Computed values

AlGaAs₂(110) with a ScCo overlayer by r2SCAN meta-GGA => interface energy E_int -0.07 J/m2
cuprite Cu₂O(110) covered by cubic FeSi(110) by r²SCAN+rVV10 with HSE06 band edges => valence band step from Cu₂O to FeSi 0.11 eV, conduction band step from Cu₂O to FeSi -0.38 eV
amorphous Y₀.₆Zn₀.₄O₁.₃/GaN by r2SCAN meta-GGA (remark: a learned potential made the glass) => density of the dielectric 5.097 g/cm3, insulator ε_∞ 3.816
CrB-type NiB(110) on cubic Y₂Ti₂O₇(110) by r²SCAN+rVV10 with HSE06 band edges (remark: this method failed a lab check: a barrier's change between two metals on one substrate) => n-type Schottky barrier height 0.94 eV, p-type Schottky barrier height 3.56 eV